Calculated properties

At the rev-vdW-DF2 level, SiH$_2$Br adsorbed on the W(110) surface shows a shortest Si-W distance (adsorbate Si, surface W) of 2.49 angstrom, a shortest H-W distance (adsorbate H, surface W) of 1.84 angstrom, a maximum Si–H bond distance in the adsorbate of 1.77 angstrom and a Si-Br bond length of the adsorbed species of 2.23 angstrom.